Computed values

orthorhombic FeO$_4$Pt (space group No. 65) / r²SCAN / enthalpy of formation -1.0 eV per atom
Cs₂NbHO₃ (space group #107) / r²SCAN / enthalpy of formation -2.0 eV per atom
monoclinic Be$_4$F$_6$O (space group No. 5) / r²SCAN / enthalpy of formation -3.4 eV per atom
monoclinic Cl$_4$Rb$_4$SeSn (space group No. 11) / r2SCAN+rVV10 / enthalpy of formation -1.9 eV per atom
Ni2PSe (space group P-6m2) / PBE / enthalpy of formation -0.3 eV per atom
CoSbO4 (space group I41md), no spin / r2SCAN+U / enthalpy of formation -1.4 eV per atom
CoMoCl6 (space group P1) / r2SCAN+U+rVV10 / enthalpy of formation -1.1 eV per atom
hexagonal CsCuTe (space group No. 194) / HSE06 / enthalpy of formation -0.7 eV per atom